Computed values

Calculations on a lone Bi atom adsorbed on H-covered Si(100)-2×1 (two H per dimer, one on each Si atom) with transition-state theory on PBEsol (remark: the same calculation in r2SCAN+rVV10 missed its lab check on barriers; the prefactor is assumed, and may be tenfold off) yield a single-path hopping rate in the most favorable direction at 25 °C of 2.1e-14 s⁻¹, a single-path hopping rate in the most favorable direction at 100 °C of 5.5e-09 s⁻¹, a single-path hopping rate in the most favorable direction at 250 °C of 0.0089 s⁻¹ and a single-path hopping rate in the most favorable direction at 400 °C of 26 s⁻¹.
With transition-state theory on PBEsol with r2SCAN+rVV10's prefactor, we obtain for a single Co adatom on Al(111) with Ti in a quarter of its top layer (remark: not checked against measurements; the adatom is metastable, as it's lower once it enters or rearranges the surface; functionals disagree on its spin; the added element's arrangement is assumed) a single-path hopping rate in the most favorable direction at 25 °C of 15 s⁻¹, a single-path hopping rate in the most favorable direction at 100 °C of 2600 s⁻¹, a single-path hopping rate in the most favorable direction at 250 °C of 940000 s⁻¹ and a single-path hopping rate in the most favorable direction at 400 °C of 2.4e+07 s⁻¹.
Calculations on a single Co atom adsorbed on Ru(0001) at a biaxial strain of −1.5% with transition-state theory on RPBE with r2SCAN+rVV10's prefactor (remark: not checked against measurements) yield a single-path hopping rate in the most favorable direction at 25 °C of 3.9e+08 s⁻¹, a single-path hopping rate in the most favorable direction at 100 °C of 2.3e+09 s⁻¹, a single-path hopping rate in the most favorable direction at 250 °C of 1.7e+10 s⁻¹ and a single-path hopping rate in the most favorable direction at 400 °C of 5.2e+10 s⁻¹.